Calculated properties

Compound & Symmetry & Method & Remark & B_0 [GPa] \\
\hline
In3GaPSb3 & Amm2, #38 & DFT (PBEsol) & - & 47 \\
SrLaAu2P2 & P-3m1, #164 & PET-OMAD-S (machine-learned potential) & - & 78 \\
Ta4VC2N3 & P3m1, #156 & DFT (PBEsol) & - & 331 \\
Hg2Zn2Se3Te & Cm, #8 & Stillinger-Weber (force field) & - & 59 \\
Cs2SeSO5 & P1, #1 & SevenNet-l3i5 (machine-learned potential) & - & 14 \\
CsRbBr2F2 & I4mm, #107 & optPBE-vdW & - & 20 \\
CdP2 (cadmium diphosphide) & Pna21, #33 & PET-OMAD-S (machine-learned potential) & - & 62 \\
YAgO & P4/nmm, #129 & SevenNet-l3i5 (machine-learned potential) & - & 83 \\
Cd2Hg2ZnS5 & Imm2, #44 & PET-OMat-S (machine-learned potential) & - & 54 \\
In2Al3As2Sb3 & R3m, #160 & SevenNet-0 (machine-learned potential) & - & 46 \\
LaInAl & P63/mmc, #194 & hybrid DFT (HSE06) & doubtful: it relaxed to a cell whose proportions differ from the given one's by over 8% & 54 \\
La6N2Se3S & C2 & DFT (PBEsol) & - & 90 \\
Cd3PbS4 & Pm-3m & hybrid DFT (HSE06) & - & 70 \\
La5Si2O12 & C2/m, #12 & DFT (PBEsol) & - & 147 \\
InCdBiCl6 & P312, #149 & hybrid DFT (HSE06) & - & 15 \\
Si3Sb4 & Fd-3m & PET-MAD-S 1.6 (machine-learned potential) & - & 59 \\